Calculated properties

With HSE06 + SOC, we obtain for hole transport in tetragonal Ba$_{2}$S$_{2}$Se$_{2}$Ti (I4/mmm) a S at carrier concentration 1e+18 cm⁻³ and T = 900 K of -123 μV K⁻¹, a S at carrier concentration 1e+19 cm⁻³ and T = 900 K of 7 μV K⁻¹, a S at carrier concentration 1e+20 cm⁻³ and T = 900 K of 261 μV K⁻¹ and a S at carrier concentration 1e+21 cm⁻³ and T = 900 K of 149 μV K⁻¹.

Calculations on hole transport in cubic Ir$_{2}$Se$_{4}$Zn (Fd$\bar{3}$m) with HSE06 + SOC yield a S at carrier concentration 1e+18 cm⁻³ and T = 900 K of 791 μV K⁻¹, a S at carrier concentration 1e+19 cm⁻³ and T = 900 K of 596 μV K⁻¹, a S at carrier concentration 1e+20 cm⁻³ and T = 900 K of 398 μV K⁻¹ and a S at carrier concentration 1e+21 cm⁻³ and T = 900 K of 198 μV K⁻¹.

With r2SCAN + SOC, we obtain for n-type conduction in monoclinic AgCdInS$_{3}$ (Cm) (remark: The undoped crystal's own electrons and holes change the coefficient by 10 μV/K or more up to 10¹⁸ per cm³ at 900 K, and the second set's often at heavier doping and lower temperature too. Those values hang on the gap, and on giving electrons and holes the same relaxation time. r2SCAN usually makes a gap too narrow. HSE06 gives these bands a gap of 1.25 eV) a S at carrier concentration 1e+18 cm⁻³ and T = 900 K of -270 μV K⁻¹, a S at carrier concentration 1e+19 cm⁻³ and T = 900 K of -207 μV K⁻¹ and a S at carrier concentration 1e+20 cm⁻³ and T = 900 K of -79 μV K⁻¹.

With r2SCAN + SOC, we obtain for hole transport in Be$_{3}$ClLi$_{4}$O$_{12}$P$_{3}$ sodalite (remark: The holes are so heavy that they may hop rather than move in bands, which the calculation assumes) a S at carrier concentration 1e+18 cm⁻³ and T = 900 K of 894 μV K⁻¹, a S at carrier concentration 1e+19 cm⁻³ and T = 900 K of 696 μV K⁻¹, a S at carrier concentration 1e+20 cm⁻³ and T = 900 K of 497 μV K⁻¹ and a S at carrier concentration 1e+21 cm⁻³ and T = 900 K of 297 μV K⁻¹.

With HSE06 + SOC, we obtain for hole transport in monoclinic AgInSeTe (Cc) a S at carrier concentration 1e+18 cm⁻³ and T = 900 K of 549 μV K⁻¹, a S at carrier concentration 1e+19 cm⁻³ and T = 900 K of 436 μV K⁻¹, a S at carrier concentration 1e+20 cm⁻³ and T = 900 K of 251 μV K⁻¹ and a S at carrier concentration 1e+21 cm⁻³ and T = 900 K of 107 μV K⁻¹.

Calculations on n-type conduction in β-B$_{4}$O$_{7}$Zn with r2SCAN + SOC yield a S at carrier concentration 1e+18 cm⁻³ and T = 900 K of -596 μV K⁻¹, a S at carrier concentration 1e+19 cm⁻³ and T = 900 K of -398 μV K⁻¹, a S at carrier concentration 1e+20 cm⁻³ and T = 900 K of -211 μV K⁻¹ and a S at carrier concentration 1e+21 cm⁻³ and T = 900 K of -88 μV K⁻¹.

With HSE06 + SOC, we obtain for hole transport in monoclinic O$_{5}$Sc$_{2}$Se (P2$_{1}$/c) (remark: The holes are so heavy that they may hop rather than move in bands, which the calculation assumes) a S at carrier concentration 1e+18 cm⁻³ and T = 900 K of 834 μV K⁻¹, a S at carrier concentration 1e+19 cm⁻³ and T = 900 K of 635 μV K⁻¹, a S at carrier concentration 1e+20 cm⁻³ and T = 900 K of 437 μV K⁻¹ and a S at carrier concentration 1e+21 cm⁻³ and T = 900 K of 241 μV K⁻¹.

With r2SCAN + SOC, we obtain for holes in GaAl2N3 (Cc) a S at carrier concentration 1e+18 cm⁻³ and T = 900 K of 829 μV K⁻¹, a S at carrier concentration 1e+19 cm⁻³ and T = 900 K of 630 μV K⁻¹, a S at carrier concentration 1e+20 cm⁻³ and T = 900 K of 432 μV K⁻¹ and a S at carrier concentration 1e+21 cm⁻³ and T = 900 K of 236 μV K⁻¹.

Calculations on hole transport in tetragonal ordered BeSe$_{0.5}$S$_{0.5}$ (P$\bar{4}$m2) with HSE06 + SOC yield a S at carrier concentration 1e+18 cm⁻³ and T = 900 K of 675 μV K⁻¹, a S at carrier concentration 1e+19 cm⁻³ and T = 900 K of 478 μV K⁻¹, a S at carrier concentration 1e+20 cm⁻³ and T = 900 K of 289 μV K⁻¹ and a S at carrier concentration 1e+21 cm⁻³ and T = 900 K of 134 μV K⁻¹.

With r2SCAN + SOC, we obtain for n-type conduction in orthorhombic K$_{3}$S$_{4}$Sb a S at carrier concentration 1e+18 cm⁻³ and T = 900 K of -703 μV K⁻¹, a S at carrier concentration 1e+19 cm⁻³ and T = 900 K of -504 μV K⁻¹, a S at carrier concentration 1e+20 cm⁻³ and T = 900 K of -307 μV K⁻¹ and a S at carrier concentration 1e+21 cm⁻³ and T = 900 K of -115 μV K⁻¹.

With HSE06 + SOC, we obtain for electrons in Cd3ZnO4 (Cmmm) a S at carrier concentration 1e+18 cm⁻³ and T = 900 K of -402 μV K⁻¹, a S at carrier concentration 1e+19 cm⁻³ and T = 900 K of -228 μV K⁻¹ and a S at carrier concentration 1e+20 cm⁻³ and T = 900 K of -80 μV K⁻¹.

Calculations on electrons in CuAsO3 (R-3) with HSE06 + SOC yield a S at carrier concentration 1e+18 cm⁻³ and T = 900 K of -356 μV K⁻¹, a S at carrier concentration 1e+19 cm⁻³ and T = 900 K of -262 μV K⁻¹ and a S at carrier concentration 1e+20 cm⁻³ and T = 900 K of -104 μV K⁻¹.